## rhombohedral I$_{3}$Sb, isolated sheet, 2-layer-thick film
PBE+D3(BJ) results
electron effective mass: 0.35 mₑ

## Hf$_{2}$S$_{4}$SeTeZr in #8
vdW-DF-C09 results
remark: doubtful
electron effective mass: 0.51 mₑ

## GaInSeTe in #160
SCAN results
electron effective mass: 0.09 mₑ

## HfS$_{5}$SeZr in #6
rev-vdW-DF2 results
electron effective mass: 0.30 mₑ

## Ge$_{2}$LiNaO$_{10}$Ta$_{2}$ in #5
DFT (PBE) results
electron effective mass: 0.60 mₑ

## Al5Ga3As4Sb4 in Pm
DFT (r2SCAN) results
electron effective mass: 0.09 mₑ

## MoSSe$_{3}$W in #31, isolated sheet, 1-layer
PBE+D3(BJ) results
remark: doubtful
electron effective mass: 0.51 mₑ

## O$_{6}$SiSnTi in #1
LAK results
electron effective mass: 0.98 mₑ

## O$_{8}$Sn$_{3}$Ti in #148
DFT (PBE) results
electron effective mass: 0.27 mₑ

## BiSbTe$_{3}$ in #8, isolated sheet, 2-layer-thick film
PBE+D3(BJ) results
electron effective mass: 0.09 mₑ

## MgHgI4 in P21/m, sheet, 2 layers
MS2 results
electron effective mass: 0.39 mₑ

## Na3LiCu4O4 in Imm2
DFT (PBEsol) results
electron effective mass: 0.63 mₑ

## S$_{7}$SeSn$_{4}$ in #6
optB88-vdW results
remark: doubtful
electron effective mass: 0.36 mₑ

## Ge$_{2}$SSe in #11
DFT-LDA results
electron effective mass: 0.24 mₑ

## GeO$_{8}$Si$_{2}$Sn in #6
PBEsol+D3(BJ) results
electron effective mass: 0.32 mₑ

## Al$_{4}$GaInN$_{6}$ in #8
optB86b-vdW results
electron effective mass: 0.27 mₑ